Calculated properties

crystal & space group & case & theory & remark & result \\
\hline
the reaction Hf(N(CH3)2)CpN* → Hf(N(CH3)2)(Cp)* + N* on Hf/N-terminated HfN(100) & - & - & harmonic transition-state theory on RPBE//rev-vdW-DF2 & - & log10 of the forward rate constant in s⁻¹ (200 °C) -15.2; log10 of the forward rate constant in s⁻¹ (300 °C) -10.3; log10 of the forward rate constant in s⁻¹ (400 °C) -6.8; log10 of the backward rate constant in s⁻¹ (300 °C, per site at unit coverages) 8.9 \\
V_Al near the SiO2/Al0.25Ga0.75N interface on the polar faces of Al0.25Ga0.75N & - & 3.9 Å into the Al0.25Ga0.75N from interface 2, the N face, (000-1), of Al0.25Ga0.75N against SiO2, at a site bonded to 4 N & HISS & one site in one model; not converged with the cell's size; the same calculation in HSE06 missed its lab check & effective correlation energy U (charge -1) -0.03 eV \\
CuAu-ordered GaAlAs2 & P-4m2, No. 115 & Co at the Ga position, an ordered alloy & hybrid DFT (HSE06) & - & distance from the Co atom to its nearest neighbour, As (charge 0) 2.41 Å; displacement of the Co atom from the lattice site (charge 0) 0.00 Å; distance from the Co atom to its nearest neighbour, As (charge -1) 2.42 Å; displacement of the Co atom from the lattice site (charge -1) 0.01 Å \\
splitting of surface-bound MoBr3 into surface-bound MoBr2 and one bromine adatom on the molybdenum/silicon-terminated (110) face of tetragonal MoSi2 & - & - & RPBE//rev-vdW-DF2 & no saddle, and the path may rise further & energy of the proposed path's top above the adsorbed reactant 0.04 eV \\
2H-tungsten diselenide & - & complex of N at the Se position and a Se-site vacancy, 2H polytype, at the measured lattice, charge 0, C1 but nearly C3v symmetry, local vibrational mode: the 2nd highest of 3 & DFT (r2SCAN) & - & share of the mode's kinetic energy (on the defect's N) 0.96; angle of the motion from the c axis (for the defect's N) 88 degrees \\
gaseous ZnCl2(CO) & - & name: carbonyldichlorozinc & binary-encounter-Bethe (BEB) theory on Hartree-Fock orbitals with an ωB97M-V threshold & this method missed its lab check & peak total electron-impact ionization cross section 11.2 Å² \\
α-aluminum oxide & - & Ag at the Al position, charge +1, spin 1/2, about C1 symmetry, nucleus: Ag with 6 O at 1.96 to 2.12 Å, part of the defect and with the most spin & r2SCAN on HSE06 geometries & - & net spin on the atom (in its Voronoi cell) 0.342 electrons \\
amorphous InGaZnO_x (In/Ga/Zn molar ratio 1/1/4) & - & Zn atom (neighbours O at 1.88, 1.92 and 2.03 Å; nearest metal Zn at 2.64 Å; 1.77 Å from the defect) at an O vacancy with one H 2.3 Å away (charge 0; as H on metal; the missing O was bonded to 1 In and 3 Zn; the metals nearest to the vacant site are Zn at 1.7 Å, Zn at 1.8 Å, Zn at 1.8 Å, In at 2.3 Å and Ga at 3.6 Å) & LAK on r2SCAN geometries & a learned potential made the glass; it may ionize in a larger cell; this form is never the stable one in HSE06 & net s spin on the atom (in its PAW sphere) 0.028 electrons; net p spin on the atom (in its PAW sphere) 0.048 electrons; net d spin on the atom (in its PAW sphere) 0.014 electrons \\
hexagonal lanthana & P-3m1, No. 164 & complex of Sr at the La position and H in an interstitial position, charge -1, spin 1/2, about Cs symmetry, nucleus: La with 7 O at 2.35 to 2.74 Å, 4.84 Å from the atom with the most spin, mean of 2 alike & hybrid DFT (HSE06) & this charge is never the stable one; the isotropic part lacks core polarization & principal ¹³⁹La hyperfine value (smallest in size) 16.3 MHz; principal ¹³⁹La hyperfine value (middle in size) 16.3 MHz; principal ¹³⁹La hyperfine value (largest in size) 25.7 MHz \\
antipolar orthorhombic (Pbca) ZrO2 with Ba on 6.25% of the cation sites and compensating vacancies on 3.12% of the O sites & - & clamped to the polar phase's (001) plane at 0% biaxial strain, in its own lowest orientation, one quasi-random Zr30Ba2O62 cell & HSE06 on r2SCAN+rVV10 geometries & not checked against measurements & calculated band gap (counting any defect levels) 5.33 eV \\
the gas-phase dissociative ionization e⁻ + SbCl3(py) → SbCl3 + pyridine⁺ + 2 e⁻ & - & py: pyridine & B2GP-PLYP-D3(BJ)//ωB97X-D3(BJ) & not checked against measurements & thermochemical threshold energy at 0 K 9.69 eV \\
Ga7AlAs8 & F-43m, No. 216 & Cr at the Ga position, an ordered alloy, on the 4a site with 4 As neighbours at a mean 2.46 Å, with the pure elements as reservoirs & rev-vdW-DF2 with HSE06 band edges & not checked against measurements & formation energy with Fermi level in mid gap 1.77 eV; most stable charge with Fermi level in mid gap 0.00 e \\
amorphous indium-zinc oxide (1:1 In:Zn) & - & H atom (neighbours Zn at 1.70 Å (which has 3 O), In at 2.01 Å (5 O); nearest O at 2.73 and 2.80 Å) at an O vacancy holding two H (charge +2; as one H on metal and a hydroxyl; the missing O was bonded to 2 In and 2 Zn; nearest metals Zn at 1.9 Å, In at 2.1 Å, Zn at 2.6 Å, In at 3.0 Å and In at 3.6 Å) & HSE06 on r2SCAN geometries & such values missed their lab check, which had only other elements; a learned potential made the glass & quadrupole coupling C_Q of ²H 0.052 MHz; field-gradient asymmetry η 0.29 \\
O vacancy with added NH near the interface of nitrided SiO2 on the polar faces of 4H-SiC & - & 0.9 Å into the amorphous SiO2 from interface 1, the Si face, (0001), of 4H-SiC against nitrided SiO2 & HISS & one site in one model; the passivant doesn't stay bonded at the defect; includes a wider rearrangement of the stack; the same calculation in HSE06 missed its lab check & transition level above valence band of 4H-SiC (0/-2) 3.58 eV \\
adsorbed Ru monomer on a pseudomorphic Cu double layer on Pt(111) & - & - & RPBE & the same calculation in r2SCAN+rVV10 missed its lab check on metal adatoms; the adatom is metastable, as it's lower once it enters or rearranges the surface; the adatom is partly embedded, or the surface buckles under it; functionals disagree on its spin; the added element's arrangement is assumed & adsorption energy from the free atom (negative if bound) -3.257 eV \\
amorphous InGaZnO_x (In/Ga/Zn molar ratio 2/3/1) & - & O atom (bonded to 1 In, 1 Ga and 1 Zn at 1.83 to 2.11 Å), defect-free, quenched sample 3 & LAK on r2SCAN geometries & such values missed their lab check; a learned potential made the glass & quadrupole coupling C_Q of ¹⁷O 4.67 MHz \\
oxygen interstitial close to the amorphous SiO2/amorphous InGaZnO4 interface & - & 3.7 Å into the amorphous InGaZnO4 from interface 1, bonded to 1 O at charge +2, bonded to 2 Ga + 1 In at charge -2 & hybrid DFT (HSE06) & one site in one model; a metastable level; the glass itself may hold the carrier; the defect moves or rebonds away from this site; its depth differs with its charge; this method missed its lab check & transition level above valence band of amorphous InGaZnO4 (0/-1) 2.30 eV; transition level below conduction band of amorphous InGaZnO4 (0/-1) 0.33 eV; transition level above valence band of amorphous SiO2 (0/-1) 2.67 eV; transition level below conduction band of amorphous SiO2 (0/-1) 4.80 eV \\
RuAl & Pm-3m & Hf migration by the vacancy mechanism, starting from Hf on Ru's site and a vacancy of Ru, whose lowest pair has Hf moved to Al's site & PBEsol on r2SCAN geometries & not checked against measurements; an upper bound; activation energies built on it missed their lab check & migration barrier (in all three dimensions) 2.74 eV; top of the highest hop in which the guest moves (above the lowest guest-vacancy pair) 1.78 eV \\
zinc-blende GaAs & F-43m & C on As's site next to Ga on As's site, charge 0, spin 1/2, about Cs symmetry, nucleus: Ga with 1 Ga at 2.38 Å and 3 As at 2.45 to 2.47 Å, 2.38 Å from the atom with the most spin & PBEsol on HSE06 geometries & probably depends on the cell's size & net spin on the atom (in its Voronoi cell) 0.003 electrons \\
Si/1H-WS2 (one Si atom, pristine free-standing monolayer) & - & - & r2SCAN+rVV10 & r2SCAN+rVV10 missed the one such barrier measured; bonds of the sheet break open; the atom probably desorbs more easily than it passes; assumes that the spin changes freely & barrier to pass through the sheet from where it lands 3.28 eV \\
the gas-phase protolysis Mo((CH3)3CN)2(N(CH3)2)2 + H2O2 → Mo((CH3)3CN)2(N(CH3)2)(OOH) + HN(CH3)2 & - & - & PW6B95-D3(BJ)//ωB97X-D3(BJ) & the same calculation in ωB97M-V missed its lab check on activation energies & activation enthalpy at 298 K (from separated reactants, singlet path) -6.9 kJ/mol \\
AlHCl surface species on a NiAl(100) slab with aluminum termination & - & - & r2SCAN+rVV10//rev-vdW-DF2 & the same calculation in rev-vdW-DF2 missed its lab check & formation energy (against Al(s) and HCl(g)) -2.62 eV \\
the reaction Ti(CH3)Cl3* → Ti(CH2)Cl3* + H* on Si-terminated C54-TiSi2(111) precovered with 8.8 CH3 per nm² & - & 1.36 nm² cell & rev-vdW-DF2 & this method missed its lab check on clean surfaces' barriers; the surface itself rearranges; the layer rearranges into a higher form than its reference, and a lower one may exist; may include a further rebuilding of the surface; the clean surface was searched harder than the layer; it binds differently on the clean surface & energy of the transition state less that on the clean surface, both relative to the gas 1.84 eV \\
reaction Al(C2H5)2(Cp)* → Al(C2H5)2* + (Cp)* on Al-terminated θ-CuAl2(001) & - & - & r2SCAN+rVV10//rev-vdW-DF2 & the same calculation in rev-vdW-DF2 missed its lab check; an adsorbate's ring lies on the surface, and has nearly left its metal & activation barrier from the adsorbed reactant 0.30 eV \\
reaction RuCp2* → Ru(cyclo[CCHCHCHCH])(Cp)* + H* on Ru(0001) precovered with 7.5 CO per nm² & - & 1.59 nm² cell & rev-vdW-DF2 & - & C-H distance in the transition state (breaking bond) 1.59 Å; magnitude of the transition state's imaginary frequency (rigid slab) 812 cm-1; net Bader charge on the adsorbate in the transition state 0.18 e; zero-point correction to the forward barrier -0.17 eV \\
Si(100)-(2×1), with one H on each dimer atom & - & one impact of a neutral 50 eV Ar atom, incident at 75° from the normal, on a line that passes 1.98 Å from H 1.4 Å above the top and 1.01 Å from H 1.4 Å above the top, slab at 0 K, depths below the host's highest atom, negative above it & r2SCAN molecular dynamics & one trajectory, not a mean & depth of the projectile (at 26 fs) -2.90 Å; depth of the projectile (at 30.2 fs) -2.75 Å; depth of the projectile (at 36.2 fs) -2.56 Å; depth of the projectile (at 74.1 fs) -1.98 Å; depth of the projectile (at 125.2 fs) -1.79 Å; depth of the projectile (at 176 fs) -2.45 Å \\
a single In adatom at an A step (with a square microfacet) of Al(111) & - & - & transition-state theory on RPBE with r2SCAN+rVV10's prefactor & the same calculation in r2SCAN+rVV10 missed its lab check on barriers; only a scale, as the barrier is under 3 kT & rate per path of descending the step by a hop (400 °C) 9.6e+10 s⁻¹ \\
AlH3(N(CH3)3) adsorbed on Al-terminated Al3Ta(110) precovered with 8.6 CH3O per nm² & - & 1.4 nm² cell & rev-vdW-DF2 & an adsorbed state may be short-lived; it may split as it lands; the layer has a lower arrangement that the search missed & Al-N bond length within the adsorbate 2.06 Å; C-N bond length within the adsorbate 1.48 Å; Al-H bond length within the adsorbate 1.61 Å \\
clean m-ZrO2(-111) & - & intact adsorbed SiH2(NEt2)2, coverage 0.75 per nm² & r2SCAN on r2SCAN+rVV10 geometries & - & shift of the vacuum level by the adsorbate (relative to the adsorbate-free surface) -0.54 eV \\
CHOH on Me-amd-precovered Ir(111) (2.5 Me-amd/nm²) & - & 1.61 nm² cell, Me-amd: N,N'-dimethylacetamidinate & rev-vdW-DF2 & - & shortest bond from adsorbate C to surface Ir 2.09 Å; C-H bond length within the adsorbate 1.11 Å; C-O bond length within the adsorbate 1.39 Å; O-H bond length within the adsorbate 0.99 Å \\
homogeneous gas-phase protolytic reaction between SiBr3NH2 and NH3 producing SiBr2(NH2)2 and HBr & - & - & ωB97M-V//ωB97X-D3(BJ) & this method missed its lab check on activation energies & activation enthalpy at 298 K (from separated reactants, singlet path) 12.9 kJ/mol \\
zinc-blende GaP & F-43m & O on P's site next to a vacancy of Ga, charge 0, spin 1, about C3v symmetry, nucleus: Ga with 4 P at 2.36 to 2.37 Å, 4.65 Å from the atom with the most spin, mean of 3 alike & r2SCAN on HSE06 geometries & the isotropic part lacks core polarization; in a test radical the isotropic part was over 25% off the all-electron value & isotropic ⁶⁹Ga hyperfine coupling a -5.49 MHz; axial ⁶⁹Ga hyperfine coupling b (A∥ = a + 2b) -0.19 MHz \\